Computed values

## C (Fd-3m), in tension along [111], other stresses relaxed
RPBE results
remark: not checked against measurements
engineering tensile strain at peak stress: 12.5 %

## a free-standing (001) film of 6 cation layers cut from tetragonal (P42/nmc) HfO2, indexed on a 3.6 × 3.6 × 5.2 Å cell, bare
HSE06 on r2SCAN+rVV10 geometries results
remark: not checked against measurements; the k-mesh can miss a band edge
ionization energy averaged over both surfaces: 8.41 eV
E$_{vac}$ − E$_{CBM}$ averaged over both faces: 3.04 eV
calculated band gap (counting any surface states): 5.38 eV

## substrate-free film of 7 cation planes cut parallel to (100) from a halite-type MgO crystal (Fm-3m), 3×3 cell, bare, doped with 1 Ca for Mg per 79 Å² cell, dopants in the outermost cation layer
r2SCAN+rVV10 results
remark: not checked against measurements
mean effective co-ordination number of calcium: 4.7
average Ca–ligand distance in the first coordination shell: 2.253 Å
mean net atomic charge of Ca from Bader analysis: 1.53 e
mean change of the bond vectors well away from the dopants: 0.00 Å

## tetragonal Hf1 O4 Si1 (I4$_1$/amd), Hf vacancy, charge -4, atom: Hf with 8 O at 1.96 to 2.43 Å, 3.5 Å from the defect
HSE06 ΔSCF on r2SCAN geometries results
remark: such values missed their lab check, which had only other elements; the frozen core may make Hf's shifts 10 to 20% too large
ΔBE(Hf 4f) vs. defect-free bulk: -1.52 eV

## gaseous Hthd, name: 2,2,6,6-tetramethyl-3,5-heptanedione (enol)
ωB97M-V//ωB97X-D3(BJ) results
contribution of carbon 2p atomic orbitals to the molecular orbital that loses an electron on vertical ionization: 66 %
contribution of oxygen 2p atomic orbitals to the molecular orbital that loses an electron on vertical ionization: 30 %
r$_{rms}$ of the orbital vacated on vertical ionisation: 1.7 Å

## first transition state for Si–O bond cleavage in Si(OSiH$_3$)$_2$(OCH$_3$)-OSiH$_3$ (SiO$_2$ cluster model) by HF in water, 3 further explicit waters, etchant at 1 mol/L, associative path; at this point: Si-F forms and H transfer
B3LYP-D4/C-PCM results
Si(central)–O(leaving) bond length: 1.639 Å
imag. freq. (abs. value): 193 1/cm
interatomic distance r(Si-F) for the developing bond: 2.134 Å
angle between the forming bond and the leaving-group bond: 82 deg

## amorphous InGaZnO$_4$ surface with OH at an areal density of 6.9 nm⁻², Si atom (bonded to 3 H and N, and to O of the surface) of intact adsorbed trisilylamine, at a coverage of 0.86/nm²
PBEsol ΔSCF on r2SCAN+rVV10 geometries results
remark: not checked against measurements; one small patch, and a learned potential made the glass; the surface is metastable, as it has a lower form; at best metastable, as a reacted form is lower
ΔBE(Si 2p3/2) vs. Si bonded to 3 H and N in SiH$_3$(NSi$_2$H$_6$)(g): -1.51 eV

## Cu self-diffusion along the Σ3 (111)[1-10] symmetric tilt grain boundary in fcc Cu
RPBE results
remark: the same calculation in r2SCAN missed its lab check
vacancy formation energy of Cu: 1.01 eV
copper self-interstitial formation energy: 3.02 eV

## gas-phase HI activation by Pt(CH$_2$CHCH$_2$)$_2$ through oxidative addition to yield PtH(CH$_2$CHCH$_2$)$_2$I
transition-state theory with Eckart tunneling on PBE0-D3(BJ)//ωB97X-D3(BJ) results
remark: the same calculation in ωB97M-V missed its lab check on rates; may be far slower at low pressure
common logarithm of the high-pressure limiting rate coefficient in cm³ molecule⁻¹ s⁻¹ at 100 °C: -15.5
common logarithm of the high-pressure limiting rate coefficient in cm³ molecule⁻¹ s⁻¹ at 200 °C: -15.0
common logarithm of the high-pressure limiting rate coefficient in cm³ molecule⁻¹ s⁻¹ at 300 °C: -14.7
common logarithm of the high-pressure limiting rate coefficient in cm³ molecule⁻¹ s⁻¹ at 400 °C: -14.5

## a-SiO$_2$ slab with 4.1 surface OH per nm², reaction O-H* + Zr(NMe2)4 → O-Zr(NMe2)3* + HNMe2 (Zr(NMe2)4 = tetrakis(dimethylamido)zirconium) at a full inhibitor layer of bis(dimethylamino)dimethylsilane (bound by SiMe2(NMe2)2 + H* → SiC4H12N* + C2H7N; 2.1 per nm²), less one molecule per cell,, surface cell area 1.45 nm², p = 10 Pa
transition-state theory on ωB97M-V//r2SCAN+rVV10 results
remark: not checked against measurements; an upper limit; one patch of a glass that a learned potential made; the reference layer relaxed to a lower form; the slab has a lower form; with estimated vibrations
−k$_B$ d ln k$_{des}$/d(1/T) of the gaseous product at 250 °C: 0.66 eV
250 °C desorption rate constant of the gaseous product, as log10(k/s⁻¹): 11.0
base-10 logarithm of the reactive sticking coefficient, 250 °C: 0.0

## reaction RuCp(CO)2* → Ru(CO)2* + (Cp)* on Ru(0001)
harmonic transition-state theory on RPBE//rev-vdW-DF2 results
remark: a much lower path may exist; DFT didn't follow the whole path
log10 k$_{fwd}$ (s⁻¹) at 200 °C: 1.2
log10 k$_{fwd}$ (s⁻¹) at 300 °C: 3.4
log10 k$_{fwd}$ (s⁻¹) at 400 °C: 5.0
log10 of the reverse rate coefficient in s⁻¹ per surface site at 300 °C, for unit coverages of the reacting species: 6.1

## orthorhombic Hf$_{0.5}$Zr$_{0.5}$O$_2$(100)/amorphous SiO$_2$ stack, Hf atom (bonded to 6 O at 2.04 to 2.22 Å; 2.2 Å from the defect's centre; 1.5 Å into the orthorhombic Hf0.5Zr0.5O2 from the interface) at an O vacancy (charge +2; 0.4 Å into the orthorhombic Hf0.5Zr0.5O2 from the interface) in a stack
PBEsol ΔSCF on HSE06 geometries results
remark: atoms' shifts narrowly missed their lab check; one small model of the interface; the alloy is an ordered stand-in; atoms move off their sites; the frozen core made Hf's shifts 21% too large in test molecules
Hf 4f core-level shift relative to the same atom in the defect-free structure: 0.88 eV
initial-state part of the defect-induced Hf 4f BE shift (same atom, with vs. without the defect): 0.93 eV
final-state relaxation contribution to the Hf 4f BE shift vs. the same atom with no defect: -0.05 eV

## amorphous Al$_2$O$_3$ surface with OH at an areal density of 7.2 nm⁻², C atom (bonded to H and 2 C, and to Al of the surface) of intact adsorbed MgCp2, at a coverage of 0.90/nm²
PBEsol ΔSCF on r2SCAN+rVV10 geometries results
remark: its lab check passed, but had no case like this; one small patch, and a learned potential made the glass; the surface is metastable, as it has a lower form; partly dissociated, with a bond stretched by over 18%; a bond of the surface opens
binding energy E$_b$ of the carbon 1s level with respect to the vacuum level of the surface without adsorbates (calibrated to one measured line): 288.48 eV

## bare CoSi2(111), ending in a Si-Co-Si trilayer, C atom (in CH3; bonded to 3 H, and to Si of the surface) of reacted AlHMe2 (split into CH3Al (on Co and Si), H (on Co and Si) and CH3 (on Si)), coverage 0.91 per nm²
r2SCAN+rVV10 results
remark: other products may be lower
interatomic distance between bonded C and H atoms: 1.09 Å
distance from adsorbate C to the bonded surface Si atom: 1.89 Å
height above the topmost non-hydrogen atom of the adsorbate-free surface: 1.9 Å

## AlCl3F/RhAl(110) with mixed Al/Rh termination
rev-vdW-DF2 results
remark: some starts fell apart, so it may be short-lived
shortest Cl–Rh bond length between adsorbate and surface: 2.60 Å
shortest F–Al bond length between adsorbate and surface: 1.95 Å
max. Al-Cl bond length (adsorbate): 2.18 Å
Al-F bond length of the adsorbed species: 1.75 Å

## a-Si$_3$N$_4$ surface bearing 4.3 NH$_2$ groups and 4.3 NH groups per nm², reaction HexSH → C6H13S* + H* (by S-H scission, opening one of the surface's Si-N bonds; HexSH = hexanethiol), simulation cell cross-section 1.16 nm²
optB88-vdW//r2SCAN+rVV10 results
remark: not checked against measurements; its edge-sharing tetrahedra may be unusually reactive; one patch of a glass that a learned potential made; the slab has a lower form
energy change of reaction from isolated reactants to adsorbed products: -1.03 eV